{"compound": "CuInNi", "space_group": "P3m1, trigonal", "method": "PBEsol", "remark": "doubtful: it includes the strain energy of another functional's geometry", "formation energy [eV per atom]": -0.03}